- the gas-phase reaction TeCl(OMe) → TeCl + OMe: a collision-limit estimate on ωB97M(2)//PBE0-D3(BJ) (remark: not checked against measurements; spin-orbit coupling is treated only roughly) log10 of an upper bound on the high-pressure rate constant in s⁻¹ at 200 °C -7.4, log10 of an upper bound on the high-pressure rate constant in s⁻¹ at 300 °C -3.1, log10 of an upper bound on the high-pressure rate constant in s⁻¹ at 400 °C 0.0